(100)-oriented inverse perovskite Ca3SnO surface
functional: DFT-r2SCAN
r2SCAN E_ads(NH3, molecular): -0.85 eV

YIn31Te32S16 (Cm)
functional: HSEsol
calculated band gap with SOC: 1.68 eV
mass per unit volume: 5.27 g/cm^3
signed distance to the hull of all other phases (positive above): 64 meV/atom

Ca2Nd2FeNb3O14 (P2/c, monoclinic)
functional: r2SCAN+U
mass per unit volume: 5.42 g/cm^3
signed distance to the hull of all other phases (positive above): 28 meV/atom

Ga4SnSb2Te (I-42m, tetragonal)
functional: r2SCAN with spin-orbit coupling
proportion of conduction band edge spin polarization along one axis, r2SCAN meta-GGA: 50 %
overall proportion of CBM spin polarization along one axis from r2SCAN: 50 %
valence-band-edge valley splitting calculated with r²SCAN: 0.000 meV

rock-salt NdSe (Fm-3m)
functional: r2SCAN+rVV10
mass per unit volume: 7.06 g/cm^3
signed distance to the hull of all other phases (positive above): -71 meV/atom
DOS at E_F: 0.48 per eV per atom

layered perovskite Sr2MoO4 (I4/mmm)
functional: DFT-HSE06
maximum local magnetic moment: 0.91 μB
saturation magnetization: 0.00 T
E(lowest non-FM order) − E(FM): -177 meV per magnetic atom

Ni3Ir2 (R-3m, rhombohedral)
functional: DFT-r2SCAN
square root of the Fermi-surface average of v_F²: 4.36 10⁵ m/s
a-axis plasma frequency: 6.95 eV
Drude plasma frequency for E ∥ b: 6.95 eV
unscreened plasma frequency along c: 4.95 eV

(100)-oriented Y5Si4 surface (P21/c, monoclinic)
functional: DFT-r2SCAN
r2SCAN E_ads(N2, molecular): -1.19 eV

Ti6ZnSb (P-6m2, hexagonal)
functional: DFT-r2SCAN
mass per unit volume: 5.82 g/cm^3
signed distance to the hull of all other phases (positive above): 29 meV/atom
energy of cohesion: 4.28 eV atom⁻¹
DOS at E_F: 0.74 per eV per atom

Y3TaN4 (Cmmm, orthorhombic), point defect Zn(i)
functional: DFT-r2SCAN
remark: with the framework broken
interstitial zinc binding energy: -5.39 eV

Cd5TeSe4 (R3m, rhombohedral)
functional: r2SCAN+rVV10
atomic volume: 30 Å3/atom

BaAg2CuV2O8 (P-1, triclinic)
functional: DFT-r2SCAN
magnetic moment per atom: 0.0 μB per atom